crystal & space group & system & functional & remark & result \\
\hline
Y$_2$SnTe$_4$ & P$\bar{1}$ & Pb$_{Sn}$, 1 in every 5 substituted & DFT (LDA) & doubtful: it includes the strain energy of another functional's geometry & substitution energy -0.2 eV \\
Au$_3$Cu & Pm$\bar{3}$m & Mn$_{Cu}$, 12.5% Mn-doped & DFT-PBEsol & - & density of states within about 0.4 eV of the Fermi level 0.332 states/eV per atom; spin polarisation near the Fermi level -8.33 %; net spin moment of the cell 4.69 μB; largest spin moment on one atom 4.173 μB \\
TaVN & P3m1 & Mo$_{Ta}$, 1 in every 9 substituted & r2SCAN+SOC & - & substitution energy 1.0 eV \\
Sr$_2$Ag$_2$Ga & C2/c & (100) face, 15.0 Å thin film & DFT-r2SCAN & doubtful & density of states within about 0.2 eV of the Fermi level 0.559 states/eV per atom \\
Y8IrZn2 & P-1 & neutral Ir interstitial, 33-atom cell & DFT-r2SCAN & - & density of states within about 0.4 eV of the Fermi level 0.792 states/eV per atom \\
Y6Ag4AlGa & I4/mmm & - & r2SCAN+rVV10 & - & formation energy -0.4 eV/atom \\
Ag2SiS3 & Cc & - & HSE12 & - & calculated widest gap near the Fermi level 2.853 eV; calculated gap between filled and empty levels 2.853 eV \\
ZnBi$_2$F$_8$ & C2/m & S$_{F}$ (next to 1 Bi and 1 Zn), 1 in every 32 substituted & DFT-HSE06 & - & calculated widest gap near the Fermi level 2.598 eV; calculated gap between filled and empty levels 2.598 eV; net spin moment of the cell 1 μB; largest spin moment on one atom 0.665 μB \\